compound, symmetry, functional, ρ [g cm⁻³], formation energy ΔEcp relative to the most competing phases [meV per atom], E_coh per atom [eV per atom]
Ba2SbTe, P2_1/c, r²SCAN, 4.83, 63, 3.83
BiCuSCl2, Cmcm, GGA-PBE, 5.49, 63, 3.00